B2Ru5SiW2 in P4/mbm / r2SCAN / bulk resistivity times mean free path along the axis where the product is largest: 38.8 ×10⁻¹⁶ Ω m²